Calculated properties

Calculations on calcium- and zirconium-codoped wurtzite GaN, with 8.33% and 8.33% of cation sites occupied, respectively ((0001) film at -2% biaxial strain, one quasi-random Ga40Ca4Zr4N48 cell, single domain) with PBEsol (remark: not checked against measurements) yield a piezoelectric constant e33 of 0.73 C/m², a piezoelectric constant e31 of -0.60 C/m², a piezoelectric constant e15 of -0.44 C/m² and a piezoelectric constant e31,f of a clamped film of -0.86 C/m².
With RPBE on r²SCAN geometries, we obtain for Al on Ta's site in amorphous Ta39Al14N47 (mean over sites) (remark: not checked against measurements; a learned potential made the glass; some hops don't start from their lowest state; sites were chosen for an easy hop of the host's atom) a binding energy to a neighbouring Ta vacancy (positive if they attract) of 0.00 eV, a barrier to hop into a neighbouring Ta vacancy of 0.31 eV and an activation energy of the vacancy hop relative to Ta's own (barrier difference less binding) of -1.13 eV.